r2SCAN+SOC predicts that Sr2NiSbO6 [I4/m] has a spin magnetisation of 0.10 T.

r2SCAN+SOC gives Cr3GaC [Pm-3m, No. 221] a spin magnetisation of 1.39 T.

r2SCAN+SOC gives Co2TiGe [Fm-3m] a spin magnetisation of 0.48 T. In the lab, it shows a saturation moment per atom of 0.5 μB (low temperature compared to Tc, SQUID magnetometry).

r2SCAN+SOC predicts that Sc3Co2In [P4/mmm, No. 123] has a spin magnetisation of 0.15 T.

r2SCAN+SOC gives CrFe3 [Cmmm, No. 65] a spin magnetisation of 1.73 T.

r2SCAN+SOC predicts that MnCu4 [I4/m, No. 87] has a spin magnetisation of 0.78 T.

r2SCAN+SOC predicts that LiVO(PO4)·2H2O [Cmce, No. 64] has a spin magnetisation of 0.09 T.

r2SCAN+SOC gives Ta2Co21B6 [Fm-3m] a spin magnetisation of 1.02 T.

r2SCAN+SOC predicts that Sc2MnCo2 [Immm, No. 71] has a spin magnetisation of 0.60 T.

r2SCAN+SOC predicts that Ti2VIr [Fm-3m] has a spin magnetisation of 0.37 T.

r2SCAN+SOC gives Ti2Fe3Ge [R-3m, No. 166] a spin magnetisation of 0.60 T.

r2SCAN+SOC predicts that Fe10GaAl5 [I422, No. 97] has a spin magnetisation of 1.38 T.